{"formula": "clean (110) surface of RuO2", "case": "reaction aniline → C6H6N* + H* (by C-H scission), 1.18 nm² supercell, gas pressure 10 Pa", "xc": "transition-state theory on optB88-vdW//r²SCAN+rVV10", "remark": "r2SCAN+rVV10 missed its lab check on sticking probabilities; its electronic state is in doubt; r2SCAN+rVV10's magnetism here may be an artefact; with estimated vibrations", "activation energy for reaction out of the adsorbed state from the Arrhenius equation at 250 °C [eV]": 0.55, "log10 of the first-order rate constant for reaction of the adsorbed species, in s⁻¹, at 250 °C": 7.5, "log10 of the reverse rate constant in s⁻¹ at 250 °C": 7.9, "base-10 logarithm of the per-site forward rate in s⁻¹ at 250 °C, assuming no reverse reaction": 4.4}
{"formula": "the reaction Al(CH3CH(CH2)CH3)3I* → Al(CH3CH(CH2)CH3)2I* + CH3CH(CH2)CH3* on Al-terminated Al3Ta(110)", "xc": "optB88-vdW//rev-vdW-DF2", "remark": "the same calculation in rev-vdW-DF2 missed its lab check; only an estimate, as no saddle converged", "activation barrier relative to the adsorbed reactant [eV]": 0.51}
{"formula": "ligand-exchange equilibrium [Ni(C2H8N2)(H2O)4]²⁺ + C2H8N2 ⇌ [Ni(C2H8N2)2(H2O)2]²⁺ + 2 H2O in water", "case": "ligand, in any protonation state: ethylenediamine", "xc": "ωB97M-V/SMD//B3LYP-D4 with 12 explicit outer waters", "remark": "this method missed its lab check; the method's mean absolute error on like measurements is 1.8 log units; a structure keeps a stray imaginary mode", "binding constant expressed as log10 K at 25 °C": 9.7, "ΔG° of reaction at 25 °C [kJ mol⁻¹]": -55.6}
{"formula": "amorphous In-Ga-Zn oxide (In:Ga:Zn = 3:1:1)", "case": "O atom (neighbours Ga at 1.88 Å (which has 4 O), In at 2.13 Å (5 O), In at 2.20 Å (5 O), In at 2.59 Å (4 O); 2.74 Å from the defect) at an O vacancy (charge 0; the missing O was bonded to 2 In and 1 Zn; nearest metals In at 2.0 Å, Zn at 2.1 Å, In at 2.6 Å, In at 2.7 Å and Ga at 3.4 Å)", "xc": "r2SCAN meta-GGA", "remark": "not checked against measurements; a learned potential made the glass; it may ionize in a larger cell; with the core hole its sign may differ", "initial-state O 1s core-level binding energy shift relative to the O average in the defect-free film [eV]": 1.07, "ΔE_B(O 1s, initial state) with respect to the same site in the defect-free cell [eV]": 0.30}
{"formula": "single MoS2 sheet placed on a single polar sheet of CuInP2Se6", "case": "2×2/1×1 stack, matching strain applied to the polar layer, its Cu-free side facing MoS2 and its polarization P pointing away", "xc": "rev-vdW-DF2 with spin-orbit coupling", "remark": "not checked against measurements", "valence band maximum relative to the vacuum above (at Γ in the supercell's folded zone) [eV]": -5.785, "proportion of the valence-band-edge state localised in layer 1 from the bottom [%]": 100, "proportion of the valence-band-edge state localised in layer 2 from the bottom [%]": 0.00, "CBM at Γ of the folded supercell Brillouin zone, referenced to the top vacuum level [eV]": -4.820, "contribution of layer 1 from the bottom to the conduction band minimum [%]": 96, "contribution of layer 2 from the bottom to the conduction band minimum [%]": 4}
{"formula": "titanium nitride", "case": "S at the N position (SN)", "xc": "DFT (PBEsol)", "remark": "not checked against measurements", "elastic dipole P, with P_ij = P δ_ij (positive for expansion of the host) [eV]": 19.8}
{"formula": "unsupported 4-cation-layer ZrO2 (001) slab cleaved from the tetragonal P42/nmc phase", "case": "3.6 x 3.6 x 5.2 Å reference cell for hkl, uncovered surfaces", "xc": "r²SCAN+rVV10", "remark": "not checked against measurements", "surface stress f along the 5.08 Å cell axis (f > 0 for tension) [N/m]": 1.85, "surface stress perpendicular to the 5.08 Å cell edge (tensile positive) [N/m]": 1.85, "magnitude of the surface shear stress along the 5.08 Å cell edge [N/m]": 5.83}
{"formula": "gas-phase reaction Si(NEtMe)4 + NH3 → Si(NH2)(NEtMe)3 + HNEtMe", "xc": "r²SCAN-D4//PBE0-D3(BJ)", "remark": "not checked against measurements; the barrier from the reactants' complex may be much higher", "one-step activation enthalpy at 298 K relative to the separated reactants [kJ mol⁻¹]": 154.3}
{"formula": "amorphous Si3N4 with 4.3 NH2 and 4.3 NH per nm²", "case": "Al atom (bonded to 3 C, and to N of the surface) of intact adsorbed AlEt3, coverage 0.86 per nm²", "xc": "PBEsol ΔSCF on r²SCAN+rVV10 geometries", "remark": "its lab check passed, but had no case like this; one small patch, and a learned potential made the glass; the surface is metastable, as it has a lower form; its calibration, in a metal, may not carry over", "Al 2p3/2 core ionization energy (relative to the vacuum level of the surface with no adsorbate, calibrated using one experimental peak) [eV]": 75.65}
{"formula": "V_O defect in amorphous In-Ga-Zn oxide, In/Ga/Zn = 1/1/4", "case": "number of atoms: 156, sample index: 2", "xc": "HISS", "remark": "a learned potential made the glass; not checked against measurements; corrected for the glass's own relaxation", "defect level +2/0 below E_C (positive = below the CBM), with each charge state at its minimum-energy site [eV]": -0.19}
{"formula": "sphalerite-type AlN with B occupying 16.7% of the cation sublattice", "case": "unstressed, disorder represented by a single Al40B8N48 quasirandom cell", "xc": "HSE06 on r²SCAN+rVV10 geometries", "remark": "not checked against measurements", "valence band offset relative to the wurtzite phase (anion-aligned) [eV]": -0.83, "ΔCBM vs. wurtzite, anion alignment [eV]": -1.37}
{"formula": "wz-AlN with a cation-site Er concentration of 25%", "case": "unstressed, disorder represented by a single Al36Er12N48 quasirandom cell", "xc": "r²SCAN+rVV10", "crystallographic density [g/cm3]": 5.328, "effective polar phonon frequency perpendicular to the c axis [cm^-1]": 582, "effective polar phonon frequency along c [cm^-1]": 493}